First-principles data

r2SCAN run on TmCo2Ge2 in I4/mmm finished: perceptual lightness L* = 71, CIELAB a* = 4, b* coordinate in CIELAB colour space = -2, C* (CIELAB color) = 4
r2SCAN run on BaCa2IrO5 in Immm finished: total magnetic moment per atom = 0.0 μB/atom
r2SCAN run on B2O6PbRa in R-3 finished: dNN(B–O) = 1.38 angstrom, dNN(Pb–O) = 2.17 angstrom, dNN(Ra–O) = 2.78 angstrom
r2SCAN run on CeLi2O4Rb2 in C2/m finished: DOS effective mass md* of the conduction band = 18 m₀, effective density of states in the conduction band at 300 K = 2e+21 cm⁻³, splitting between the lowest and second-lowest conduction bands = 0.18 eV, hole mass = 6.0 m₀, hole density-of-states effective mass = 11 m₀, NV (300 K) = 9.4e+20 cm⁻³
r2SCAN+rVV10 run on CoGeOS in P21/m finished: effective mass of electrons along the crystallographic b axis = 1.2 m₀, electron effective mass along a = 1.3 m₀
r2SCAN+rVV10 shifted to the HSE06 gap run on Ga2GeS6Sn in Fdd2 finished: computed optical absorption onset relative to Eg = 0.61 eV, direct absorption onset at α = 10 μm⁻¹ = 3.41 eV, absorption coefficient at 589 nm from direct transitions = 0.00 per μm, ideal solar cell efficiency η (thickness L = 0.5 μm, direct absorption) = 10.0 %
r2SCAN run on La3MgZn in Cmcm finished: mean Bader effective charge QB of La = 0.60 e, mean Bader effective charge QB of Mg = -0.46 e, mean Bader effective charge QB of Zn = -1.34 e
r2SCAN run on CS5Sc6 in C2/m finished: optical reflectivity R at 450 nm = 19 %, optical reflectivity R at 550 nm = 15 %, optical reflectivity R at 633 nm = 33 %, optical reflectivity R at 650 nm = 37 %
r2SCAN run on AmH3O3 in P63/m finished: total magnetic moment per atom = 0.0 μB/atom
r2SCAN run on Nb2V2W in Cmcm finished: D(EF) = 0.99 per eV per atom
r2SCAN+rVV10 run on As2La2Rh in P63/mmc finished: La 5d orbital occupancy per atom = 1.9, La 4f orbital occupancy per atom = 0.2, occupied La 4f band center relative to the Fermi level = -1.31 eV, Rh 4d orbital occupancy per atom = 8.4, occupied Rh 4d band center relative to the Fermi level = -1.96 eV, As 4s orbital occupancy per atom = 1.5
r2SCAN+rVV10 run on C18H18N8Pd in P-1 finished: Pd 4d orbital occupancy per atom = 8.6, centroid of the occupied Pd 4d PDOS (E_VBM = 0) = -1.97 eV, C 2p orbital occupancy per atom = 2.7, centroid of the occupied C 2p PDOS (E_VBM = 0) = -5.25 eV, N 2p orbital occupancy per atom = 3.5, centroid of the occupied N 2p PDOS (E_VBM = 0) = -4.35 eV